vdW-DF2 run on Ag2 Au4 In1 (Cm) finished: formation energy = -0.07 eV per atom
GGA-PBEsol run on Sc1 Y4 (I4/m) finished: room-temperature resistivity = 50.9 μΩ-cm
HISS+SOC run on Ru1 V5 (Cmmm), -1.5% (100) biaxial strain finished: density of states within about 0.2 eV of the Fermi energy = 0.553 states/eV per atom, E_strained − E_unstrained = 7.812 meV atom⁻¹, mean biaxial stress (tension positive) = -6.950 GPa
TPSSh run on Cu3 Nb1 Se1 Te3 (R3m) finished: computed bandgap = 1.48 eV
HISS run on Al2 Ca2 Se5 (P-3m1) finished: computed lowest direct bandgap = 2.180 eV
GGA-PBEsol run on Hf1 O4 Sn1 (Pmmm) finished: polycrystalline shear modulus in the Voigt-Reuss-Hill approximation = 97.16 GPa, E_Hill = 252.4 GPa, νH = 0.299, speed of sound (longitudinal, polycrystalline) = 6.453 km/s, aggregate shear-wave velocity VS = 3.457 km/s
GGA-PBEsol run on Hf1 Ti5 W2 Zn4 (I4/mmm) finished: volume = 15.7 Å3/atom
DFT-LDA run on alpha-tantalum hemicarbide (P-3m1) (remark: without LO-TO splitting) finished: highest phonon wavenumber at q = 0 (without LO–TO splitting) = 685 cm-1